At the HSE06+D3 level, tetragonal Li2CdSnTe4 [I-4] shows a volume of 30.7 Å³ per atom.
According to r2SCAN+rVV10, rhombohedral CrZr3Se8 [R-3m] has a density of 5.31 g/cm³, an energy above competing phases of 72 meV/atom, a cohesive energy of 4.90 eV/atom and a states at Fermi level of 0.37 per eV per atom.
At the DFT (LDA) level, monoclinic Zr15MnSi16 [C2] shows a shear modulus of 95 GPa and a Young's modulus of 237 GPa.
At the DFT-r2SCAN level, monoclinic CoSn2 [C2/m] shows a computed band gap of 0.00 eV.
According to DFT-r2SCAN, Cr7Tc [R-3m] has a largest atomic moment of 2.31 μB, a magnetisation of 0.00 T, a size of the spin polarisation at Fermi level of 0.00 % and a lead of parallel spins over the best other order of -233 meV per magnetic atom.
According to DFT-r2SCAN, orthorhombic Ac3Pt4Ga4 [Immm] has a bulk modulus of 100 GPa.
At the DFT-r2SCAN level, hexagonal TaMnSi [P-62m] shows a bulk modulus of 168 GPa.
According to DFT-r2SCAN, orthorhombic Ca3Zn3Ga8 (123) [Immm] has a surface energy of 0.79 J/m².
At the r2SCAN+rVV10 level, rhombohedral K3TlPr4Te8 [R-3m] shows a formation energy of -1.57 eV per atom.
At the r2SCAN+U level, monoclinic Li5Mn2Fe3O10 [C2/c] shows a density of 4.37 g/cm³ and an energy above competing phases of 16 meV/atom.
According to the study of a defect in HSE06 (with r2SCAN's lattice and size correction), Ru_Zn in trigonal ordered Mg0.5Zn0.5Se0.5S0.5 [P3m1] has a defect's donor level by HSE06, below the conduction-band bottom of 2.21 eV, a defect's acceptor level by HSE06, above the valence-band top of 2.24 eV and a defect's deepest level by HSE06, from the nearer band edge of 0.87 eV.
At the DFT-r2SCAN level, triclinic Zr7MoO16 [P1] (remark: the magnetic order is undecided) shows a largest atomic moment of 1.09 μB, a magnetisation of 0.09 T and a lead of parallel spins over the best other order of -1 meV per magnetic atom.